According to hybrid DFT (HSE06), Gd_Mo in 2H-MoTe2 has a distance from the Gd atom to its nearest neighbour, Te (charge 0) of 2.94 Å, a displacement of the Gd atom from the lattice site (charge 0) of 0.02 Å, a distance from the Gd atom to its nearest neighbour, Te (charge -1) of 2.93 Å, a displacement of the Gd atom from the lattice site (charge -1) of 0.05 Å, a distance from the Gd atom to its nearest neighbour, Te (charge -2) of 2.91 Å and a displacement of the Gd atom from the lattice site (charge -2) of 0.01 Å.